DFT results

Formula & Symmetry & Case & Method & Remark & Result \\
\hline
K₂MgGeS₄ & C2 & point defect In_{Ge}, 1 out of 4 & DFT (r2SCAN) & doubtful & total magnetic moment per cell 1 μ_B; maximum spin magnetic moment on a single atom 0.123 μ_B \\
magnesium zinc oxide Mg₄Zn₃O₇ & R3 & neutral point defect V_{Zn}, 28 atoms/cell & DFT (PBEsol) & - & computed maximum gap around the Fermi energy 2.868 eV; computed HOMO-LUMO gap 0.000 eV \\
magnesium rhodium germanide Mg₂Rh₃Ge₂ & R3̄m & (101̄1) surface, film 3.6 angstroms in thickness & r2SCAN+SOC & doubtful: it includes the strain energy of another functional's geometry & surface energy 1.57 J m-2 \\
hafnium zirconium oxide HfZr₃O₈ & P422 & - & DFT (r2SCAN) & doubtful & harmonic average of the effective mass of holes over crystal directions 1.407 mₑ \\